MnGa2F6 (C2/c, No. 15) by r2SCAN+U => energy separation to the next valence band of the same spin 0.00 eV